{"compound": "Sc2TaRu3", "space_group": "P4/mmm", "method": "r2SCAN meta-GGA", "wavelength (dip in reflectance) [nm]": 400, "reflectance (dip in reflectance) [%]": 45}